{"compound": "gas-phase reaction TiCl3(NEt2) → TiHCl3 + EtN=CHMe", "method": "transition-state theory on ωB97M(2)//PBE0-D3(BJ)", "remark": "not checked against measurements; the saddle lies below the separated products", "log10(k∞/s⁻¹) at 200 °C": -9.8, "log10(k∞/s⁻¹) at 300 °C": -5.7, "log10(k∞/s⁻¹) at 400 °C": -2.9}
{"compound": "gas-phase reaction GeEtCl3 → GeHCl3 + C2H4", "method": "transition-state theory on PBE0-D3(BJ)", "remark": "not checked against measurements", "log10(k∞/s⁻¹) at 200 °C": -27.0, "log10(k∞/s⁻¹) at 300 °C": -20.0, "log10(k∞/s⁻¹) at 400 °C": -15.1}
{"compound": "gas-phase reaction IrHBr2 → IrBr + HBr", "method": "transition-state theory on PBE0-D3(BJ)", "remark": "not checked against measurements; the saddle lies below the separated products; spin-orbit coupling is treated only roughly", "log10(k∞/s⁻¹) at 200 °C": -12.5, "log10(k∞/s⁻¹) at 300 °C": -7.5, "log10(k∞/s⁻¹) at 400 °C": -3.9}
{"compound": "the gas-phase reaction GaCl2(NEt2) → GaCl2(NHEt) + C2H4", "method": "transition-state theory on ωB97M(2)//PBE0-D3(BJ)", "remark": "not checked against measurements", "log10(k∞/s⁻¹) at 200 °C": -20.5, "log10(k∞/s⁻¹) at 300 °C": -14.5, "log10(k∞/s⁻¹) at 400 °C": -10.3}
{"compound": "gas-phase reaction Hf(nPr)(OMe)3 → HfH(OMe)3 + propene", "method": "transition-state theory on PBE0-D3(BJ)", "remark": "not checked against measurements", "log10(k∞/s⁻¹) at 200 °C": -2.7, "log10(k∞/s⁻¹) at 300 °C": 0.1, "log10(k∞/s⁻¹) at 400 °C": 2.1}
{"compound": "the gas-phase reaction SnCl3(NHEt) → SnCl3(NH2) + C2H4", "method": "transition-state theory on ωB97M-V//PBE0-D3(BJ)", "remark": "not checked against measurements", "log10(k∞/s⁻¹) at 200 °C": -19.8, "log10(k∞/s⁻¹) at 300 °C": -13.9, "log10(k∞/s⁻¹) at 400 °C": -9.8}
{"compound": "the gas-phase reaction Li(NEtMe) → LiH + MeN=CHMe", "method": "transition-state theory on CCSD(T)//PBE0-D3(BJ)", "remark": "not checked against measurements; the saddle lies below the separated products", "log10(k∞/s⁻¹) at 200 °C": 2.4, "log10(k∞/s⁻¹) at 300 °C": 5.0, "log10(k∞/s⁻¹) at 400 °C": 6.8}
{"compound": "the gas-phase reaction GaCl2(StBu) → GaCl2(SH) + Me2C=CH2", "method": "transition-state theory on PBE0-D3(BJ)", "remark": "not checked against measurements", "log10(k∞/s⁻¹) at 200 °C": -6.7, "log10(k∞/s⁻¹) at 300 °C": -3.0, "log10(k∞/s⁻¹) at 400 °C": -0.4}
{"compound": "gas-phase reaction P(OMe)3 → PH(OMe)2 + HCHO", "method": "transition-state theory on ωB97M(2)//PBE0-D3(BJ)", "remark": "not checked against measurements", "log10(k∞/s⁻¹) at 200 °C": -18.0, "log10(k∞/s⁻¹) at 300 °C": -12.6, "log10(k∞/s⁻¹) at 400 °C": -8.8}
{"compound": "gas-phase reaction BH2(NEt2) → BH3 + EtN=CHMe", "method": "transition-state theory on ωB97M-V//PBE0-D3(BJ)", "remark": "not checked against measurements; the saddle lies below the separated products", "log10(k∞/s⁻¹) at 200 °C": -9.7, "log10(k∞/s⁻¹) at 300 °C": -5.6, "log10(k∞/s⁻¹) at 400 °C": -2.7}
{"compound": "gas-phase reaction Ta(NEt)(OiPr)3 → Ta(NEt)H(OiPr)2 + Me2CO", "method": "transition-state theory on ωB97M(2)//PBE0-D3(BJ)", "remark": "not checked against measurements; the saddle lies below the separated products", "log10(k∞/s⁻¹) at 200 °C": -7.2, "log10(k∞/s⁻¹) at 300 °C": -3.6, "log10(k∞/s⁻¹) at 400 °C": -1.0}
{"compound": "gas-phase reaction GeH3(NMe2) → GeH2 + HNMe2", "method": "transition-state theory on ωB97M-V//PBE0-D3(BJ)", "remark": "not checked against measurements", "log10(k∞/s⁻¹) at 200 °C": -11.0, "log10(k∞/s⁻¹) at 300 °C": -6.7, "log10(k∞/s⁻¹) at 400 °C": -3.8}
{"compound": "gas-phase reaction SiMe3(StBu) → SiMe3(SH) + Me2C=CH2", "method": "transition-state theory on ωB97M-V//PBE0-D3(BJ)", "remark": "not checked against measurements", "log10(k∞/s⁻¹) at 200 °C": -11.8, "log10(k∞/s⁻¹) at 300 °C": -7.3, "log10(k∞/s⁻¹) at 400 °C": -4.1}
{"compound": "gas-phase reaction AsH2(OEt) → AsH3 + MeCHO", "method": "transition-state theory on r²SCAN-D4//PBE0-D3(BJ)", "remark": "not checked against measurements", "log10(k∞/s⁻¹) at 200 °C": -16.6, "log10(k∞/s⁻¹) at 300 °C": -11.3, "log10(k∞/s⁻¹) at 400 °C": -7.6}
{"compound": "the gas-phase reaction Ti(nPr)(OMe)3 → TiH(OMe)3 + propene", "method": "transition-state theory on ωB97M-V//PBE0-D3(BJ)", "remark": "not checked against measurements", "log10(k∞/s⁻¹) at 200 °C": -3.8, "log10(k∞/s⁻¹) at 300 °C": -0.9, "log10(k∞/s⁻¹) at 400 °C": 1.2}
{"compound": "the gas-phase reaction InH2(iBu) → InH3 + Me2C=CH2", "method": "transition-state theory on CCSD(T)//PBE0-D3(BJ)", "remark": "not checked against measurements", "log10(k∞/s⁻¹) at 200 °C": -1.7, "log10(k∞/s⁻¹) at 300 °C": 0.9, "log10(k∞/s⁻¹) at 400 °C": 2.7}